Calculated properties

compound & symmetry & case & functional & remark & defect formation enthalpy ΔHf [eV] \\
\hline
Sn2Ge2SSe7 & P3m1 & neutral Sn interstitial, 36-atom cell, from the pure elements & rev-vdW-DF2 & - & -0.03 \\
ordered Hf0.5Ti0.5VSe4 & - & neutral hafnium-on-vanadium antisite in a sheet, 36-atom cell, from the pure elements & PBEsol & doubtful & -1.75 \\
Cs2TiBr5I & I4mm & neutral titanium vacancy, 36-atom cell, from the pure elements & PBEsol & - & 5.89 \\
Hf2ZrC2N & P-3m1 & neutral nitrogen-on-carbon antisite, 24-atom cell, from the pure elements & MACE-MPA-0 (machine-learned potential) & - & -1.76 \\
La2AgBi & P4/mmm & neutral bismuth vacancy, 32-atom cell, from the pure elements & r2SCAN & - & 2.91 \\
RbKSn2Bi2 & P3m1 & neutral Bi interstitial, 24-atom cell, from the pure elements & WC & doubtful: it includes the strain energy of another functional's geometry & 0.98 \\
ordered Y3GeSe1.5S0.5 & P-1 & neutral germanium vacancy, 36-atom cell, from the pure elements & PBEsol & - & 2.47 \\
Y3Au7Ga4 & P-1 & neutral gold vacancy (next to 6 Au, 2 Ga and 4 Y), 28-atom cell, from the pure elements & MS0 & doubtful: it includes the strain energy of another functional's geometry & 1.40 \\
SnHfNb2S8 & P2/m & neutral sulfur vacancy (next to 1 Nb and 2 Sn), 24-atom cell, from the pure elements & PET-OMat-S (machine-learned potential) & doubtful: it includes the strain energy of another functional's geometry & 0.81 \\
ordered Mg0.125Cd0.5Zn0.375O & P3m1 & neutral zinc vacancy (site 2 of 3), 48-atom cell, from the pure elements & r2SCAN+D3(BJ) & doubtful: it includes the strain energy of another functional's geometry & 5.66 \\
Hf2Ni9Al & P4/mmm & neutral nickel vacancy (site 4 of 4), 48-atom cell, from the pure elements & r2SCAN-L & doubtful: it includes the strain energy of another functional's geometry & 1.56 \\
ZnGaAlSe3Te & P1 & neutral zinc-on-gallium antisite, 35-atom cell, from the pure elements & r2SCAN & - & 0.90 \\
ZrNbNO3 & P21 & neutral O vacancy (next to 2 Nb and 1 Zr), 24-atom cell, from the pure elements & r2SCAN+D3(BJ) & doubtful: it includes the strain energy of another functional's geometry & 5.91 \\
In4NP3 & Amm2 & neutral P vacancy (site 2 of 2), 32-atom cell, from the pure elements & r2SCAN+rVV10 & - & 1.60 \\
La2FeZnO6 & R-3 & neutral Fe-on-La antisite, 40-atom cell, from the pure elements & PBEsol & doubtful & 7.43 \\
CrNi14Cu & P4/mmm & neutral nickel vacancy (site 5 of 5), 32-atom cell, from the pure elements & PBEsol & - & 1.80 \\
ScAsSe & I4/mmm & neutral scandium vacancy, 30-atom cell, from the pure elements & LDA & doubtful: it includes the strain energy of another functional's geometry & 5.53 \\
CaAsN & P21/m & neutral arsenic vacancy, 48-atom cell, from the pure elements & LDA & doubtful: it includes the strain energy of another functional's geometry & 3.07 \\
Hf6NbC7 & R-3m & neutral carbon interstitial, 42-atom cell, from the pure elements & MACE-MPA-0 (machine-learned potential) & - & 3.91 \\
ordered Sn0.5Ge0.5Te & C2 & neutral tin vacancy (site 3 of 3), 36-atom cell, from the pure elements & r2SCAN & doubtful & 0.56 \\
Hf2NbAl & Cmcm & neutral hydrogen in an interstitial position, 32-atom cell, from the pure elements & SOGGA11 & doubtful: it includes the strain energy of another functional's geometry & 0.01 \\
WPt2Ni2 & C2/m & neutral W vacancy, 30-atom cell, from the pure elements & LDA & doubtful: it includes the strain energy of another functional's geometry & 3.99 \\
Sn3Ge4C & P3m1 & neutral germanium vacancy (site 3 of 4), 32-atom cell, from the pure elements & optB88-vdW & doubtful: it includes the strain energy of another functional's geometry & 0.58 \\
BaAgZn2 & R-3m & neutral zinc-on-silver antisite, 32-atom cell, from the pure elements & HSE06 & doubtful: it includes the strain energy of another functional's geometry & -0.05 \\
Cd2SnSi2O8 & C2/m & neutral oxygen interstitial, 26-atom cell, from the pure elements & r2SCAN+rVV10 & doubtful: it includes the strain energy of another functional's geometry & 1.08 \\
HfIr2In & I4/mmm & neutral iridium-on-hafnium antisite, 32-atom cell, from the pure elements & PBEsol & - & 3.14 \\
Ba2Au & I4/mcm & neutral gold vacancy, 24-atom cell, Ba-rich & r2SCAN+SOC & doubtful: it includes the strain energy of another functional's geometry & 0.14 \\
TaW3Mo3N7 & Cm & neutral molybdenum vacancy (site 3 of 3), 42-atom cell, from the pure elements & PBEsol & - & -1.03 \\
Be2Hf & P6/mmm & neutral nitrogen in an interstitial position, 36-atom cell, Hf-rich & PBEsol & - & -2.44 \\
TiAgCuAl9 & P4mm & neutral aluminum vacancy (next to 8 Al, 2 Cu and 2 Ti), 24-atom cell, from the pure elements & LDA & doubtful: it includes the strain energy of another functional's geometry & 1.35 \\
Ga3B2As5 & Imm2 & neutral arsenic vacancy (next to 1 B), 50-atom cell, from the pure elements & PBEsol & doubtful: it relaxed to a cell whose proportions differ from the given one's by over 8% & 2.50 \\
U2Ir2Sn & P4/mbm & neutral Sn vacancy, 30-atom cell, from the pure elements & HSE06 & doubtful: it includes the strain energy of another functional's geometry & 2.83 \\